{"compound": "AuPH₂", "space_group": "No. 93", "method": "r2SCAN+rVV10", "pressure derivative of the average refractive index (dn/dP) [10⁻³ per GPa]": 249.93, "maximum stress-optic constant C [per TPa]": 574.7, "maximum acousto-optical figure of merit n⁶p²/(ρv³) for longitudinal sound waves [10⁻¹⁵ s³/kg]": 7916.38, "highest value of the Brillouin figure n⁷p²/(ρv) [10⁻⁹ m² s/kg]": 51043.1}
{"compound": "W₂RbSbO₈", "space_group": "No. 13", "method": "r2SCAN+rVV10", "pressure derivative of the average refractive index (dn/dP) [10⁻³ per GPa]": 37.03, "maximum stress-optic constant C [per TPa]": 42.99, "maximum acousto-optical figure of merit n⁶p²/(ρv³) for longitudinal sound waves [10⁻¹⁵ s³/kg]": 139.1, "highest value of the Brillouin figure n⁷p²/(ρv) [10⁻⁹ m² s/kg]": 1313.8}
{"compound": "rock-salt CsCl", "space_group": "Fm-3m", "method": "r2SCAN+rVV10", "pressure derivative of the average refractive index (dn/dP) [10⁻³ per GPa]": 26.19, "maximum acousto-optical figure of merit n⁶p²/(ρv³) for longitudinal sound waves [10⁻¹⁵ s³/kg]": 22.22, "highest value of the Brillouin figure n⁷p²/(ρv) [10⁻⁹ m² s/kg]": 222.3}
{"compound": "Sr₃H₃I₂Br", "space_group": "No. 25", "method": "r2SCAN+rVV10", "pressure derivative of the average refractive index (dn/dP) [10⁻³ per GPa]": 31.63, "maximum stress-optic constant C [per TPa]": 14.18, "maximum acousto-optical figure of merit n⁶p²/(ρv³) for longitudinal sound waves [10⁻¹⁵ s³/kg]": 64.2, "highest value of the Brillouin figure n⁷p²/(ρv) [10⁻⁹ m² s/kg]": 402.6}
{"compound": "Tl4WMoO8", "space_group": "P1", "method": "r2SCAN+rVV10", "pressure derivative of the average refractive index (dn/dP) [10⁻³ per GPa]": 43.21, "maximum stress-optic constant C [per TPa]": 50.39, "maximum acousto-optical figure of merit n⁶p²/(ρv³) for longitudinal sound waves [10⁻¹⁵ s³/kg]": 159.4, "highest value of the Brillouin figure n⁷p²/(ρv) [10⁻⁹ m² s/kg]": 920}
{"compound": "Sr₄H₄I₃Br", "space_group": "No. 25", "method": "r2SCAN+rVV10", "pressure derivative of the average refractive index (dn/dP) [10⁻³ per GPa]": 41.29, "maximum stress-optic constant C [per TPa]": 22.52, "maximum acousto-optical figure of merit n⁶p²/(ρv³) for longitudinal sound waves [10⁻¹⁵ s³/kg]": 94.9, "highest value of the Brillouin figure n⁷p²/(ρv) [10⁻⁹ m² s/kg]": 489.6}
{"compound": "BaCN₂", "space_group": "No. 62", "method": "r2SCAN+rVV10", "pressure derivative of the average refractive index (dn/dP) [10⁻³ per GPa]": 17.27, "maximum stress-optic constant C [per TPa]": 49.3, "maximum acousto-optical figure of merit n⁶p²/(ρv³) for longitudinal sound waves [10⁻¹⁵ s³/kg]": 42.17, "highest value of the Brillouin figure n⁷p²/(ρv) [10⁻⁹ m² s/kg]": 903.9}
{"compound": "InNaTe₂", "space_group": "No. 122", "method": "r2SCAN", "pressure derivative of the average refractive index (dn/dP) [10⁻³ per GPa]": 15.62, "maximum stress-optic constant C [per TPa]": 190.13, "maximum acousto-optical figure of merit n⁶p²/(ρv³) for longitudinal sound waves [10⁻¹⁵ s³/kg]": 35.21, "highest value of the Brillouin figure n⁷p²/(ρv) [10⁻⁹ m² s/kg]": 386.4}
{"compound": "CaHSeI", "space_group": "No. 31", "method": "r2SCAN+rVV10", "pressure derivative of the average refractive index (dn/dP) [10⁻³ per GPa]": 27.70, "maximum stress-optic constant C [per TPa]": 15.86, "maximum acousto-optical figure of merit n⁶p²/(ρv³) for longitudinal sound waves [10⁻¹⁵ s³/kg]": 30.8, "highest value of the Brillouin figure n⁷p²/(ρv) [10⁻⁹ m² s/kg]": 554.1}
{"compound": "RbCl₃", "space_group": "No. 19", "method": "r2SCAN+rVV10", "pressure derivative of the average refractive index (dn/dP) [10⁻³ per GPa]": 50.15, "maximum stress-optic constant C [per TPa]": 93, "maximum acousto-optical figure of merit n⁶p²/(ρv³) for longitudinal sound waves [10⁻¹⁵ s³/kg]": 100.27, "highest value of the Brillouin figure n⁷p²/(ρv) [10⁻⁹ m² s/kg]": 1408.7}
{"compound": "yellow-phase SnRbI₃", "space_group": "No. 62", "method": "r2SCAN+rVV10", "pressure derivative of the average refractive index (dn/dP) [10⁻³ per GPa]": 69.53, "maximum stress-optic constant C [per TPa]": 84.92, "maximum acousto-optical figure of merit n⁶p²/(ρv³) for longitudinal sound waves [10⁻¹⁵ s³/kg]": 190.85, "highest value of the Brillouin figure n⁷p²/(ρv) [10⁻⁹ m² s/kg]": 1719}
{"compound": "Bi₂LaO₄Cl", "space_group": "No. 123", "method": "r2SCAN+rVV10", "pressure derivative of the average refractive index (dn/dP) [10⁻³ per GPa]": 10.20, "maximum stress-optic constant C [per TPa]": 14.01, "maximum acousto-optical figure of merit n⁶p²/(ρv³) for longitudinal sound waves [10⁻¹⁵ s³/kg]": 20.51, "highest value of the Brillouin figure n⁷p²/(ρv) [10⁻⁹ m² s/kg]": 387}
{"compound": "TaTl₃Se₄", "space_group": "No. 217", "method": "r2SCAN+rVV10", "pressure derivative of the average refractive index (dn/dP) [10⁻³ per GPa]": 65.16, "maximum acousto-optical figure of merit n⁶p²/(ρv³) for longitudinal sound waves [10⁻¹⁵ s³/kg]": 235.7, "highest value of the Brillouin figure n⁷p²/(ρv) [10⁻⁹ m² s/kg]": 1744.8}
{"compound": "scheelite-type BiLiF₄", "method": "r2SCAN+rVV10", "pressure derivative of the average refractive index (dn/dP) [10⁻³ per GPa]": 2.76, "maximum stress-optic constant C [per TPa]": 12.8, "maximum acousto-optical figure of merit n⁶p²/(ρv³) for longitudinal sound waves [10⁻¹⁵ s³/kg]": 1.43, "highest value of the Brillouin figure n⁷p²/(ρv) [10⁻⁹ m² s/kg]": 34.3}
{"compound": "Sr₂NBr", "space_group": "No. 166", "method": "r2SCAN+rVV10", "pressure derivative of the average refractive index (dn/dP) [10⁻³ per GPa]": 6.64, "maximum stress-optic constant C [per TPa]": 8.61, "maximum acousto-optical figure of merit n⁶p²/(ρv³) for longitudinal sound waves [10⁻¹⁵ s³/kg]": 2.40, "highest value of the Brillouin figure n⁷p²/(ρv) [10⁻⁹ m² s/kg]": 161.3}
{"compound": "Ba₂Cs₂NH₃", "space_group": "No. 166", "method": "r2SCAN+rVV10", "pressure derivative of the average refractive index (dn/dP) [10⁻³ per GPa]": 36.35, "maximum stress-optic constant C [per TPa]": 67.89, "maximum acousto-optical figure of merit n⁶p²/(ρv³) for longitudinal sound waves [10⁻¹⁵ s³/kg]": 49.8, "highest value of the Brillouin figure n⁷p²/(ρv) [10⁻⁹ m² s/kg]": 1376.6}
{"compound": "ZnCsPS₄", "space_group": "No. 82", "method": "r2SCAN+rVV10", "pressure derivative of the average refractive index (dn/dP) [10⁻³ per GPa]": 64.16, "maximum acousto-optical figure of merit n⁶p²/(ρv³) for longitudinal sound waves [10⁻¹⁵ s³/kg]": 143.95, "highest value of the Brillouin figure n⁷p²/(ρv) [10⁻⁹ m² s/kg]": 1066}
{"compound": "vacancy-ordered double perovskite Cs₂TeCl₆", "space_group": "No. 225", "method": "r2SCAN+rVV10", "pressure derivative of the average refractive index (dn/dP) [10⁻³ per GPa]": 56.60, "maximum stress-optic constant C [per TPa]": 20.9, "maximum acousto-optical figure of merit n⁶p²/(ρv³) for longitudinal sound waves [10⁻¹⁵ s³/kg]": 63.43, "highest value of the Brillouin figure n⁷p²/(ρv) [10⁻⁹ m² s/kg]": 589.9}
{"compound": "rhombohedral CsGeCl₃", "space_group": "No. 160", "method": "r2SCAN+rVV10", "pressure derivative of the average refractive index (dn/dP) [10⁻³ per GPa]": 138.62, "maximum stress-optic constant C [per TPa]": 70, "maximum acousto-optical figure of merit n⁶p²/(ρv³) for longitudinal sound waves [10⁻¹⁵ s³/kg]": 391.83, "highest value of the Brillouin figure n⁷p²/(ρv) [10⁻⁹ m² s/kg]": 6002.3}
{"compound": "InTlCl₂", "space_group": "No. 38", "method": "r2SCAN+rVV10", "pressure derivative of the average refractive index (dn/dP) [10⁻³ per GPa]": 72.90, "maximum acousto-optical figure of merit n⁶p²/(ρv³) for longitudinal sound waves [10⁻¹⁵ s³/kg]": 368.6, "highest value of the Brillouin figure n⁷p²/(ρv) [10⁻⁹ m² s/kg]": 4024.1}
{"compound": "Ba3Pb2Cl10", "space_group": "Pnma", "method": "r2SCAN+rVV10", "pressure derivative of the average refractive index (dn/dP) [10⁻³ per GPa]": 22.70, "maximum stress-optic constant C [per TPa]": 12.1, "maximum acousto-optical figure of merit n⁶p²/(ρv³) for longitudinal sound waves [10⁻¹⁵ s³/kg]": 26.4, "highest value of the Brillouin figure n⁷p²/(ρv) [10⁻⁹ m² s/kg]": 518.4}
{"compound": "MgK₂Cl₄", "space_group": "No. 139", "method": "r2SCAN", "pressure derivative of the average refractive index (dn/dP) [10⁻³ per GPa]": 13.94, "maximum stress-optic constant C [per TPa]": 3.91, "maximum acousto-optical figure of merit n⁶p²/(ρv³) for longitudinal sound waves [10⁻¹⁵ s³/kg]": 3.71, "highest value of the Brillouin figure n⁷p²/(ρv) [10⁻⁹ m² s/kg]": 120.7}
{"compound": "AgCa₂Cl₅", "space_group": "No. 8", "method": "r2SCAN+rVV10", "pressure derivative of the average refractive index (dn/dP) [10⁻³ per GPa]": 34.88, "maximum stress-optic constant C [per TPa]": 15.6, "maximum acousto-optical figure of merit n⁶p²/(ρv³) for longitudinal sound waves [10⁻¹⁵ s³/kg]": 38.67}
{"compound": "Li₃SbS₄", "space_group": "No. 31", "method": "r2SCAN+rVV10", "pressure derivative of the average refractive index (dn/dP) [10⁻³ per GPa]": 20.63, "maximum stress-optic constant C [per TPa]": 10.98, "maximum acousto-optical figure of merit n⁶p²/(ρv³) for longitudinal sound waves [10⁻¹⁵ s³/kg]": 14.4, "highest value of the Brillouin figure n⁷p²/(ρv) [10⁻⁹ m² s/kg]": 403}